DFT results

r2SCAN+rVV10 predicts that BiTl<sub>2</sub>SbS<sub>4</sub> (space group Imma, orthorhombic) has a mean Tl Bader volume of 28.0 Å³, a mean Bi Bader volume of 22.6 Å³, a mean Sb Bader volume of 21.3 Å³ and a mean S Bader volume of 26.7 Å³.

r²SCAN predicts that BiAgOS (space group Pcca, orthorhombic) has a mean Ag Bader volume of 18.1 Å³, a mean Bi Bader volume of 18.7 Å³, a mean O Bader volume of 12.2 Å³ and a mean S Bader volume of 23.5 Å³.

r²SCAN gives VCoRh<sub>2</sub> intermetallic (space group P4/mmm, tetragonal) a mean V Bader volume of 9.2 Å³, a mean Co Bader volume of 11.1 Å³ and a mean Rh Bader volume of 15.7 Å³.

r²SCAN gives the niobium molybdenum tin carbide Nb<sub>4</sub>Mo<sub>2</sub>Sn<sub>3</sub>C<sub>3</sub> (space group C2/c, monoclinic) a mean Nb Bader volume of 13.6 Å³, a mean Mo Bader volume of 14.6 Å³, a mean Sn Bader volume of 23.1 Å³ and a mean C Bader volume of 10.9 Å³.

r²SCAN gives the silver cobalt vanadium selenide Ag<sub>2</sub>CoV<sub>2</sub>Se<sub>6</sub> (space group C2/m, monoclinic) a mean Ag Bader volume of 27.6 Å³, a mean Co Bader volume of 10.4 Å³, a mean V Bader volume of 10.1 Å³ and a mean Se Bader volume of 26.5 Å³.

r2SCAN+rVV10 gives C<sub>12</sub>H<sub>9</sub>NO<sub>4</sub> (space group P-1, triclinic) a mean C Bader volume of 9.3 Å³, a mean H Bader volume of 6.1 Å³, a mean O Bader volume of 17.2 Å³ and a mean N Bader volume of 11.2 Å³.

r2SCAN+rVV10 predicts that the barium palladium gold antimonide Ba<sub>2</sub>Pd<sub>3</sub>AuSb<sub>4</sub> (space group P-4m2, tetragonal) has a mean Ba Bader volume of 25.8 Å³, a mean Pd Bader volume of 22.1 Å³, a mean Au Bader volume of 24.6 Å³ and a mean Sb Bader volume of 25.8 Å³.

r²SCAN predicts that Ni<sub>15</sub>CuAl<sub>4</sub> intermetallic (space group P4/mmm, tetragonal) has a mean Ni Bader volume of 12.5 Å³, a mean Cu Bader volume of 10.6 Å³ and a mean Al Bader volume of 4.9 Å³.